Simulation summary

[HSE06 on r²SCAN geometries] amorphous indium gallium zinc oxide with an atomic ratio of In:Ga:Zn = 3:2:1, Ga atom (bonded to 4 O; 3.65 Å from the defect) at interstitial H (charge -1; as a hydroxyl; nearest metals Ga at 2.5 Å, In at 2.7 Å, In at 2.9 Å, In at 2.9 Å and In at 3.0 Å) (remark: such values missed their lab check; a learned potential made the glass; it may ionize in a larger cell; metals trap two of the electrons, and in HSE06 such forms are almost never as stable as charge +1; includes a lasting rearrangement of the glass): ⁷¹Ga quadrupole coupling C_Q (eQV_zz/h) = -14.3 MHz
[r²SCAN+rVV10//rev-vdW-DF2] dissociation of adsorbed Ru(CO)5 into adsorbed Ru(CO)4 and CO on the Al-terminated RuAl(100) surface precovered with 14.9 aluminum atoms per nm², slab cell with a surface area of 1.61 nm² (remark: the same calculation in rev-vdW-DF2 missed its lab check on clean surfaces' barriers; the surface itself rearranges; the layer is metastable; further bonds break past the saddle): apparent activation energy relative to the gas-phase reactant = -2.59 eV, transition-state destabilisation relative to the clean surface, both energies referenced to the gas (positive = less stable) = -0.78 eV
[PBEsol + Landauer transport] F solute at the Σ9 (221)[1-10] STGB in fcc Ir, Ir-site substitution, solute areal density 2.25 nm⁻² (remark: the same calculation in r2SCAN missed its lab check on pure metals' clean boundaries; may not be converged): segregation-induced change in GB specific resistance = 0.038 fΩ m², area-specific resistance = 0.648 fΩ m², average probability of electron reflection = 56.2 %, area-normalised Landauer conductance, G/A = 0.8670 ×10¹⁵ S/m²
[RPBE//rev-vdW-DF2] reaction Ni(iPr-amd)2(g) + Al(CH3CH(CH2)CH3)3(g) → NiAl(s) + HiPr-amd(g) + 2 CH3C(CH2)CH3(g) + CH3CHCH2(g) + 2 CH3CCH(g) + CH3CN(g) + HCN(g) + 9/2 H2(g), HiPr-amd: N,N'-diisopropylacetamidine, iPr-amd: N,N'-diisopropylacetamidinate (remark: this method missed its lab check, putting depositions too far uphill): electronic contribution to the reaction energy = 5.81 eV, reaction free energy at 200 °C with each gas at 1 bar = -3.39 eV, reaction free energy at 300 °C with each gas at 1 bar = -5.00 eV, reaction free energy at 400 °C with each gas at 1 bar = -6.61 eV
[HSE06] zinc blende SiGe, nickel substituting for silicon (Ni_Si), an ordered alloy, charge -2, spin 1, about C3v symmetry, nucleus: Si with 4 Ge at 2.38 to 2.41 Å, 4.02 Å from the atom with the most spin, mean of 3 alike (remark: rough, as it's sensitive to the k-mesh; the isotropic part lacks core polarization): isotropic hyperfine constant a(²⁹Si) = 4.49 MHz, b(²⁹Si) (A∥ = a + 2b) = 0.16 MHz
[ωB97M-V/SMD//B3LYP-D4] second intermediate in the aqueous cleavage of the Si-N bond of SiF2-NH in the ring SiF2NH(SiH2NH) (a cluster model of silicon nitride) by water (helped by H3PO4), 3 further explicit waters, etchant at 1 mol/L, associative path; at this point: adduct: Si-N WBO (bond to leaving group) = 0.79, intrinsic atomic orbital partial charge on the central silicon atom = 1.92 e, partial charge on the leaving nitrogen from intrinsic atomic orbital analysis = -1.19 e, WBI of the newly formed Si–O bond = 0.64
[ωB97M-V/SMD//B3LYP-D4 with 12 explicit outer waters] aqueous equilibrium [Ga(C6H4O2)2(H2O)]⁻ + C6H4O2²⁻ ⇌ [Ga(C6H4O2)3]³⁻ + H2O, ligand, in any protonation state: catecholate (remark: this method missed its lab check; the method's mean absolute error on like measurements is 2.5 log units): log10 K_assoc at T = 25 °C = 12.9, standard reaction free energy ΔG° at 25 °C = -73.8 kJ mol⁻¹
[r2SCAN] CoSi2 [Fm-3m], H trapped at a vacancy of Si, H next to 1 Si and 2 Co (remark: not checked against measurements): ZPE-uncorrected E_bind(H_i–vacancy) with attraction taken as positive = 0.92 eV, E_bind(H_i–vacancy) incl. ZPE (attraction positive) = 0.96 eV